* double perovskite Ba2MnMoO6 (Fm-3m): WC net spin moment 0.5 μ_B/atom
* CdPb3Se4 (Amm2), under 1 GPa pressure: M08-SO onset of the high-absorption region (α ≥ 10/μm) 3.519 eV, reflectance at 589 nm 29.58 %, n at 589 nm 3.385, n at 193 nm 1.728, extinction coefficient at 193 nm 2.979
* SnGe2Si3N8 (Cc): r2SCAN a-axis length 8.103 Å, b 14.11 Å, c-axis lattice parameter 5.880 Å, D_calc 4.549 g/cc, mean NN distance 1.766 Å, lattice parameter β (conventional cell) 91.69 deg
* Ga8W (I4/mmm): r²SCAN+SOC density of states within about 0.2 eV of the Fermi energy 0.449 states/eV per atom